| Crystal | Space group | System | measured | Functional | Result |
|---|---|---|---|---|---|
| rhombohedral CCa2O6Si | R32, rhombohedral | Na_{Ca} center, 25% Na | - | PBE | total magnetization of the cell 1 μ_B; largest single-site spin moment (m_max) 0.174 μ_B |
| monoclinic AsBi4BrSeTe3 | Cm, monoclinic | - | - | PET-OMat-S+D3(BJ) (machine-learned potential) | enthalpy of formation -0.24 eV/atom |
| rutile GeO2(100) surface | - | 11.2 Å film | bulk GeO2 (rutile, P42/mnm): band gap 4.68 eV | revPBE | calculated Eg^dir 1.864 eV |
| alpha-Ga2O3 | R-3c | neutral Ga vacancy, 40-atom cell | - | PBE+D3 | total magnetization of the cell 2.999 μ_B; largest single-site spin moment (m_max) 0.380 μ_B |
| rhombohedral Bi5P3Pt4 | R3, rhombohedral | - | - | PBEsol | ρ 12.44 g/cm³; average nearest-neighbor distance ⟨dNN⟩ 2.535 angstrom; unit-cell edge length a 9.135 angstrom; cell parameter along the c axis 10.63 angstrom; P–neighbour distance averaged over the 4 closest atoms 2.502 angstrom; Bi–neighbour distance averaged over the 4 closest atoms 2.777 angstrom |
| trigonal AlGaInP3(11-20) surface | P3m1, trigonal | 4.0 Å film | - | PBEsol | average nearest-neighbor distance ⟨dNN⟩ 2.326 angstrom; z_max − z_min of the slab's atomic positions 2.705 angstrom; minimum nearest-neighbour distance 2.283 angstrom |
| monoclinic AsB3N2(100) surface | C2/m, monoclinic | 10.8 Å film | - | PBE | DOS within ~0.2 eV of EF 0.103 states/eV per atom |
| monoclinic BiSb3SeTe5 | Cm, monoclinic | neutral V_{Sb} center (site 2 of 3), 30-atom cell | - | PBE+D3(BJ) | average outward displacement of the defect's nearest neighbors -0.022 angstrom; largest host-atom relaxation distance 0.150 angstrom |